* LaY₃O₆ [#146], neutral lanthanum vacancy defect (VLa), 70-atom supercell: HSE calculated widest gap near the Fermi level 3.719 eV, calculated gap between filled and empty levels 1.937 eV, net spin moment of the cell 3 μB, largest spin moment on one atom 0.736 μB
* Bi₂SeSCl₂ [#26]: LDA (VWN) (remark: doubtful: it includes the strain energy of another functional's geometry) energy of mixing from BiSCl and BiSeCl in the Pnma structure 6.000 meV/atom
* ScZrSnC [#187], carbon-site phosphorus (PC), site fraction 1/8: r2SCAN+D3(BJ) substitution energy -0.50 eV
* RuCuAl₂(110) slab [#225], 10.5 Å thick film: GGA-PBEsol density of states within about 0.2 eV of the Fermi level 0.422 states/eV per atom
* AgTl3Te2 [P21/c], (010) surface, 11.1 Å film: GGA-PBEsol surface energy 0.35 J/m²
* CoAsO4 [C2/m]: r²SCAN (remark: doubtful) hole mass (harmonic mean over directions) 4.339 m_e
* ordered Mg₀.₅Cd₀.₅Se [#8]: GGA-PBEsol volume 27.0 Å³ per atom
* Ag5Al [Cm]: r²SCAN lattice constant a 10.60 Å, lattice constant b 2.930 Å, lattice constant c 6.786 Å
* Cu₂MnSiS₄ [#121]: DD-r2SCANH calculated band gap 2.49 eV
* ZnMn3O7 [R-3], neutral Mn-on-Zn antisite, 44-atom cell: DD-PBE0 (remark: not the ground state) calculated widest gap near the Fermi level 2.110 eV, calculated gap between filled and empty levels 2.110 eV, net spin moment of the cell 41 μB, largest spin moment on one atom 4.062 μB
* Pd₃Bi₂MnO₈ [#2], bismuth-site antimony (SbBi), site fraction 1/4: HSE12s net spin moment of the cell 6 μB, largest spin moment on one atom 2.984 μB
* Cs2UO4 [I4/mmm], (100) surface, 4.4 Å film: HSE surface energy 0.41 J/m²
* In₄Ga₂P₅As [#8], phosphorus-site selenium (SeP) (site 2 of 5), site fraction 1/15: r²SCAN (remark: doubtful) substitution energy 0.48 eV
* LaCu₂O₄ [#88]: HSE density of states within about 0.4 eV of the Fermi level 0.120 states/eV per atom, spin polarisation near the Fermi level 100 %, largest spin moment on one atom 0.480 μB
* CoNi₇Si₂Ge₂ [#6], nickel-site iron (FeNi) (next to 1 Co, 1 Ge, 7 Ni and 4 Si), site fraction 1/14: LDA (remark: doubtful: it includes the strain energy of another functional's geometry) substitution energy 0.52 eV
* Fe₃Co₃NiPt [#12]: MACE-MPA-0 (machine-learned potential) bulk modulus 189 GPa
* trirutile Ta₂VO₆, oxygen-site carbon (C_O) (site 1 of 2), site fraction 1/24: r²SCAN (remark: not the ground state) net spin moment of the cell 10 μB, largest spin moment on one atom 2.099 μB
* TiPtCuAl [#216], neutral titanium antisite on the platinum site (TiPt), supercell size: 32 atoms, reference: pure elements: GGA-PBEsol formation energy 2.95 eV
* CeGa₂(112̄0) slab [#191], 4.2 Å thick film: vdW-DF2 work function 4.19 eV
* Ca₂Hf₃O₈(100) slab [#12], 10.5 Å thick film: GGA-PBEsol surface energy 0.75 J/m²
* AuCu₅, thin (101̄0)-oriented layer, approximately 12 Å in thickness, {11-20}-oriented in the parent hexagonal frame, nickel in place of the outermost copper: HSE magnetic moment 0.22 μB per atom
* tr6-calcium disilicide, calcium-site strontium (SrCa), site fraction 1/8: r²SCAN density of states within about 0.4 eV of the Fermi level 0.146 states/eV per atom
* Nb₈Rh [#139]: r²SCAN lattice constant a 9.752 Å, lattice constant c 3.304 Å, density 8.942 g/cm³, mean distance to the nearest neighbour 2.809 Å, shortest distance between two atoms 2.805 Å
* Rb₂CdF₂Cl₂(100) slab [#139], 9.1 Å thick film: LDA ionization energy 6.21 eV